Calculations on PrB$_{4}$C$_{2}$ (I4/mmm) with r²SCAN yield a volume of 8.8 Å³ per atom.